Computed values

compound & case & theory & remark & bond length O-Mo [Å] & shortest bond length O-Cu (to the surface) [Å] & longest bond length O-Cu (to the surface) [Å] & height above the adsorbate-free surface's top heavy atom [Å] \\
\hline
bare Cu(110) & O atom (in ClMoO2; bonded to Mo, and to 2 Cu of the surface) of the adsorbed product of the step MoO2Cl2 → MoO2Cl* + Cl*, coverage 0.93 per nm² & r²SCAN+rVV10 & not fully relaxed in its magnetic state; the product may have lower forms & 1.81 & 2.02 & 2.05 & 1.6 \\